orthorhombic SnGeO [No. 40] / r²SCAN+rVV10 / density 6.10 g/cm³ / energy above competing phases 237 meV/atom / cohesive energy 4.20 eV/atom / states at Fermi level 0.03 per eV per atom